| formula | space group | case | functional | result |
|---|---|---|---|---|
| rock-salt cadmium oxide | - | +1.6% biaxial strain in the (001) plane, other dimensions held | DFT-r2SCAN | mean distance to the nearest neighbour 2.362 Å; shortest distance from O to its first shell of neighbours 2.362 Å; longest distance from O to its first shell of neighbours 2.400 Å |
| lutetium iodide | P63/m, hexagonal | +5.4% shear strain between [0001] and [11-20] | HSE06+D3 | mean distance to the nearest neighbour 2.996 Å; shortest distance from I to its first shell of neighbours 2.993 Å; longest distance from I to its first shell of neighbours 3.016 Å |
| Rb2CdGe | Cmcm | on the lattice of Rb2CdPb | DFT-HSE06 | mean distance to the nearest neighbour 3.275 Å; mean distance from the Ge site to its 2 nearest neighbours 2.656 Å |
| Ca2Ni3As | R-3m | +2.4% shear strain between [0001] and [11-20] | DFT-r2SCAN | mean distance to the nearest neighbour 2.666 Å; shortest distance from As to its first shell of neighbours 2.506 Å; longest distance from As to its first shell of neighbours 2.556 Å |
| CCr2Sc2Si2 | C2/m, monoclinic | +3% uniaxial strain along [001], other dimensions held | DFT-r2SCAN | mean distance to the nearest neighbour 2.170 Å; shortest distance from Cr to its first shell of neighbours 1.883 Å; longest distance from Cr to its first shell of neighbours 1.883 Å |
| HfO8Si2Zr | Cm, monoclinic | on the lattice of HfZrTi2O8 | DFT-r2SCAN | mean distance to the nearest neighbour 1.760 Å; mean distance from the Si site to its 6 nearest neighbours 1.938 Å |
| Na2BeSnP2 | P3m1 | on the lattice of Na2BeGeP2 | DFT-PBEsol | mean distance to the nearest neighbour 2.510 Å; mean distance from the Sn site to its 3 nearest neighbours 2.515 Å |
| AgNi2Pt2Ru3 | I4mm, tetragonal | on the lattice of Pt2Ni2CuRu3 | DFT-r2SCAN | mean distance to the nearest neighbour 2.583 Å; mean distance from the Ag site to its 12 nearest neighbours 2.638 Å |
| Cl6InRbZn | P312, trigonal | on the lattice of CsZnInCl6 | DFT-PBEsol | mean distance to the nearest neighbour 2.573 Å; mean distance from the Rb site to its 6 nearest neighbours 3.397 Å |
| BiLaO6Pb2 | C2/m, monoclinic | on the lattice of Ba2LaBiO6 | DFT-r2SCAN | mean distance to the nearest neighbour 2.249 Å; mean distance from the Pb site to its 5 nearest neighbours 2.624 Å |
| ordered Ga0.5Al0.5Se | I4/mcm, tetragonal | +1.5% biaxial strain in the (001) plane, other dimensions held | DFT-HSE06 | mean distance to the nearest neighbour 2.580 Å; shortest distance from Al to its first shell of neighbours 2.405 Å; longest distance from Al to its first shell of neighbours 2.405 Å |
| ordered WSe1.2Te0.8 | P-3m1, trigonal | on the lattice of Pt5Se6Te4 | r2SCAN+rVV10 | mean distance to the nearest neighbour 2.637 Å; mean distance from the W site to its 6 nearest neighbours 2.652 Å |
| Rb2Ag2HfSe4 | C222 | on the lattice of Rb2Ag2HfS4 | DFT-r2SCAN | mean distance to the nearest neighbour 2.760 Å; mean distance from the Se site to its 3 nearest neighbours 2.596 Å |
| 1T-niobium diselenide | - | +2.4% uniaxial strain along [11-20], other dimensions held | r2SCAN+D3(BJ) | mean distance to the nearest neighbour 2.599 Å; shortest distance from Nb to its first shell of neighbours 2.599 Å; longest distance from Nb to its first shell of neighbours 2.611 Å |
| FeS6V2 | C2/m, monoclinic | +2% uniaxial strain along [010], other dimensions held | r2SCAN+D3(BJ) | mean distance to the nearest neighbour 2.249 Å; shortest distance from V to its first shell of neighbours 2.170 Å; longest distance from V to its first shell of neighbours 2.514 Å |
| Ag2CoI4 | P-42m, tetragonal | spins up-up-down | rVV10 | mean distance to the nearest neighbour 2.721 Å |
| CoMoPt2 | Pmm2, orthorhombic | spins up-down-up-down | DFT-PBEsol | mean distance to the nearest neighbour 2.664 Å |
| Co4Ni2TaTi | Pmm2, orthorhombic | on the lattice of TiTaCo4Pt2 | DFT-PBEsol | mean distance to the nearest neighbour 2.581 Å; mean distance from the Ni site to its 12 nearest neighbours 2.626 Å |
| triiron aluminide | Fm-3m, cubic | -3.6% uniaxial strain along [111], other dimensions held | DFT-PBEsol | mean distance to the nearest neighbour 2.360 Å; shortest distance from Fe to its first shell of neighbours 2.357 Å; longest distance from Fe to its first shell of neighbours 2.444 Å |
| W2Cu | P63/mmc | on the lattice of V2Cu | DFT-r2SCAN | mean distance to the nearest neighbour 2.454 Å; mean distance from the W site to its first shell of neighbours 2.755 Å |
| Au3CuMn2 | Cmmm, orthorhombic | +2.4% shear strain between [001] and [100] | DFT-PBEsol | mean distance to the nearest neighbour 2.703 Å; shortest distance from Cu to its first shell of neighbours 2.702 Å; longest distance from Cu to its first shell of neighbours 2.879 Å |
| TiAgCoCu | Pmmm | on the lattice of TiRhCoCu | DFT-PBEsol | mean distance to the nearest neighbour 2.560 Å; mean distance from the Ag site to its 12 nearest neighbours 2.598 Å |
| Cl6Rb2Re | Fm-3m, cubic | on the lattice of K2ReCl6 | DFT-r2SCAN | mean distance to the nearest neighbour 2.612 Å; mean distance from the Rb site to its 12 nearest neighbours 3.483 Å |
| Al2FeHg2Mn3 | Fmmm, orthorhombic | on the lattice of Mn3FeZn2Al2 | DFT-PBEsol | mean distance to the nearest neighbour 2.586 Å; mean distance from the Hg site to its 12 nearest neighbours 2.610 Å |
| C11b niobium disilicide | I4/mmm, tetragonal | +2.25% shear strain between [100] and [001] | DFT-r2SCAN | mean distance to the nearest neighbour 2.656 Å; shortest distance from Nb to its first shell of neighbours 2.681 Å; longest distance from Nb to its first shell of neighbours 2.719 Å |
| TiOsPb | Cmcm | on the lattice of TiFePb | DFT-PBEsol | mean distance to the nearest neighbour 2.647 Å; mean distance from the Os site to its 11 nearest neighbours 2.811 Å |
| Ge2S2SeTe | Pm | +1.5% biaxial strain in the (100) plane, other dimensions held | r2SCAN+D3(BJ) | mean distance to the nearest neighbour 2.465 Å; shortest distance from Ge to its first shell of neighbours 2.365 Å; longest distance from Ge to its first shell of neighbours 2.897 Å |
| CeInPt4 | F-43m, cubic | +2% biaxial strain in the (001) plane, other dimensions held | DFT-r2SCAN | mean distance to the nearest neighbour 2.862 Å; shortest distance from Ce to its first shell of neighbours 3.175 Å; longest distance from Ce to its first shell of neighbours 3.344 Å |
| Hg2MgPbTe4 | I-42m, tetragonal | on the lattice of MgCdHg2Te4 | DFT-PBEsol | mean distance to the nearest neighbour 2.760 Å; mean distance from the Pb site to its 4 nearest neighbours 3.024 Å |
| F6FeMo | R-3, rhombohedral | on the lattice of CuMoF6 | DFT-PBEsol | mean distance to the nearest neighbour 1.984 Å; mean distance from the Fe site to its 6 nearest neighbours 2.004 Å |
| ordered Ga2S0.5Se2.5 | C2/m, monoclinic | on the lattice of In4SSe5 | DFT-r2SCAN | mean distance to the nearest neighbour 2.454 Å; mean distance from the Ga site to its 6 nearest neighbours 2.714 Å |
| Ba2S2Te2Zr | I4/mmm, tetragonal | +3% uniaxial strain along [001], other dimensions held | DFT-HSE06 | mean distance to the nearest neighbour 2.905 Å; shortest distance from Te to its first shell of neighbours 2.959 Å; longest distance from Te to its first shell of neighbours 2.959 Å |